O vacancy with added S near the amorphous SiO₂/amorphous InGaZnO₄ interface (model 2) (5.7 angstroms inside the SiO₂ (amorphous) from interface 1) was studied in HISS (remark: one site in one model; shallow levels aren't counted), where its stable charge with the Fermi level at the VBM of amorphous InGaZnO4 equals 1 e and its stable charge with the Fermi level at the CBM of amorphous InGaZnO4 equals 0.00 e.
a single oxygen vacancy with an added SH unit near the amorphous Al₂O₃/amorphous InGaZnO₄ heterointerface (0.2 angstroms inside the InGaZnO₄ (amorphous) from interface 1) was studied in HSE06 (remark: one site in one model; shallow levels aren't counted; the passivant doesn't stay bonded at the defect), where its stable charge with the Fermi level at the VBM of amorphous InGaZnO4 equals 4 e and its stable charge with the Fermi level at the CBM of amorphous InGaZnO4 equals 1 e.